{"formula": "Rh substituting for Ta in amorphous Ir45Ta55", "case": "sample mean, one value per site", "xc": "r²SCAN", "remark": "a learned potential made the glass", "Bader charge of Rh [e]": -0.84, "VB(Rh) [Å³]": 16.4, "Rh magnetic moment [μ_B]": 0.0, "minimum interatomic distance to Rh [Å]": 2.60}
{"formula": "Cu (copper)", "sg": "Fm-3m, #225", "case": "Rh on Cu's site at the coherent twin boundary on (111)", "xc": "r²SCAN", "Bader charge of Rh at the site nearest the fault plane [e]": -0.42, "dNN(Rh), site closest to fault plane [Å]": 2.557, "Bader charge of Rh far from the fault [e]": -0.42, "dNN(Rh) far from the fault [Å]": 2.556, "ΔV_rel at a site remote from the fault plane [Å³]": 3.0}
{"formula": "clean (111) surface of rhodium", "case": "surface Rh atom (bonded to 9 Rh, and to Cl of the adsorbate; 0.1 Å above the adsorbate-free surface's top heavy atom; one of 5 alike) beside reacted BCl3 (split into BCl2 (on Rh) and Cl (on Rh)), θ = 1.01 nm⁻²", "xc": "r²SCAN on r²SCAN+rVV10 geometries", "remark": "other products may be lower", "Bader charge on Rh in the ground state [e]": 0.08, "net Bader charge of the core-ionized rhodium atom, core-hole charge included [e]": -0.05}
{"formula": "individual Rh atom on a free-standing 1H-MoSe2 monolayer in which O occupies one Se site of the upper Se plane", "case": "adsorption geometry, approach from the underside", "xc": "r²SCAN+rVV10", "Bader charge of Rh [e]": 0.09, "Hirshfeld spin population of Rh, N↑ − N↓ [μ_B]": 0.63, "N↑ − N↓ [μ_B]": 1, "shortest Rh–Se distance d_min [Å]": 2.35, "shortest Rh–Mo distance d_min [Å]": 2.79}
{"formula": "Rh substituting for W in amorphous WN", "case": "sample mean, one value per site", "xc": "r²SCAN", "remark": "a learned potential made the glass", "Bader charge of Rh [e]": 0.21, "VB(Rh) [Å³]": 14.9, "Rh magnetic moment [μ_B]": 0.0, "minimum interatomic distance to Rh [Å]": 2.01}
{"formula": "Rh atom inserted into amorphous Ru37Ta37N26", "case": "inserted into the largest voids, then relaxed, average over sites", "xc": "r²SCAN", "remark": "a learned potential made the glass", "atoms-in-molecules (AIM) charge on Rh at the saddle of the easiest diffusion jump [e]": -0.52, "Rh Bader volume in the transition state for the lowest-barrier migration hop [Å³]": 17.7, "local magnetic moment of Rh at the transition state of the lowest-barrier jump [μ_B]": 0.0, "nearest-neighbour distance of Rh at the saddle point of the lowest-barrier hop [Å]": 2.12}
{"formula": "Rh atom inserted into amorphous SiO2", "case": "defect charge +1, ensemble average over cells", "xc": "r²SCAN", "remark": "a learned potential made the glass", "Bader charge of Rh at the start of migration [e]": 0.74, "total magnetization at the starting point of the migration path [μ_B]": 2, "shortest interatomic distance to Rh in the initial state of migration [Å]": 2.30, "strain energy of the glass in the initial state of migration [eV]": 0.42}
{"formula": "interstitial Rh atom in organosilicate glass (SiCOH) with CH3:Si = 1:1", "case": "q = 0, average of the lowest-energy sites of the cells", "xc": "r²SCAN", "remark": "the glass is a bond-switching model", "Bader charge of Rh [e]": -0.24, "N↑ − N↓ [μ_B]": 1}
{"formula": "Rh substituting for W in amorphous W50Si20N30", "case": "sample mean, one value per site", "xc": "r²SCAN", "remark": "a learned potential made the glass", "Bader charge of Rh [e]": -0.26, "VB(Rh) [Å³]": 16.2, "Rh magnetic moment [μ_B]": 0.0, "minimum interatomic distance to Rh [Å]": 2.04}
{"formula": "Rh/1H-MoS2 monolayer with one upper-face S monovacancy (one Rh atom, no substrate)", "case": "adsorption geometry, approach from the underside", "xc": "r²SCAN+rVV10", "Bader charge of Rh [e]": 0.30, "Hirshfeld spin population of Rh, N↑ − N↓ [μ_B]": 0.73, "N↑ − N↓ [μ_B]": 1, "shortest Rh–S distance d_min [Å]": 2.24, "shortest Rh–Mo distance d_min [Å]": 2.70}
{"formula": "alpha-Al2O3", "sg": "R-3c", "case": "interstitial Rh, charge +3, atom: Rh with 6 O at 1.95 to 2.06 Å and 1 Al at 2.25 Å, part of the defect", "xc": "r²SCAN", "ground-state Bader charge of Rh [e]": 1.16}
{"formula": "isolated Rh atom on unsupported graphene with a divacancy whose rim has 4 C sites occupied by O", "case": "at its adsorption site", "xc": "r²SCAN+rVV10", "Bader charge of Rh [e]": 0.18, "shortest Rh–C distance d_min [Å]": 1.99}